HSE gives the (S_P + S_P) complex in gallium monophosphide (charge +1, spin 1/2, about C2v symmetry, nucleus: P with 4 Ga at 2.35 to 2.36 Å, 9.7 Å from the atom with the most spin, mean of 4 alike) (remark: this charge is never the stable one; the isotropic part lacks core polarization) a smallest-magnitude principal value of the ³¹P hyperfine tensor of 6.75 MHz, a median-magnitude eigenvalue of A(³¹P) of 7.07 MHz and a ³¹P principal hyperfine coupling constant (largest in magnitude) of 7.45 MHz.